DFT results

r²SCAN gives a Cu_Al center in aluminum arsenide (minimum-energy configuration at every charge state) (remark: not checked against measurements) an isotropic elastic dipole in charge state -2 with the Fermi level at the VBM (positive for lattice expansion) of -1.1 eV.
r²SCAN gives S on Sb's site in zinc-blende GaSb in F-43m (in its lowest form at each charge) (remark: not checked against measurements) an isotropic elastic dipole in charge state +1 with the Fermi level at the VBM (positive for lattice expansion) of -3.9 eV.
PBEsol predicts that an Ir_Nb center in niobium metal (remark: this method missed its lab check) has a triply degenerate eigenvalue of the elastic dipole tensor (> 0 for dilatation of the crystal) of -5.9 eV.
r²SCAN gives a Na_Ga center in gallium(III) arsenide (minimum-energy configuration at every charge state) an isotropic elastic dipole in charge state -2 with the Fermi level at the VBM (positive for lattice expansion) of 6.4 eV.
r²SCAN gives a Fe_Si center in zinc-blende SiGe (alloy with ordered site occupancies, energetically preferred defect structure taken separately for each charge) (remark: not checked against measurements) an isotropic elastic dipole in charge state -1 with the Fermi level at the VBM (positive for lattice expansion) of 1.5 eV.
PBEsol predicts that a Beᵢ center in c-boron nitride (at the lowest point of the migration energy curve) (remark: not checked against measurements) has an isotropic elastic dipole in charge state +2 with the Fermi level at the VBM (positive for lattice expansion) of 16.3 eV.
HSE06 predicts that a Pt_Si center in zinc-blende silicon carbide (minimum-energy configuration at every charge state) (remark: the spin is unsure; not checked against measurements) has an isotropic elastic dipole in charge state -1 with the Fermi level at the VBM (positive for lattice expansion) of 10.7 eV.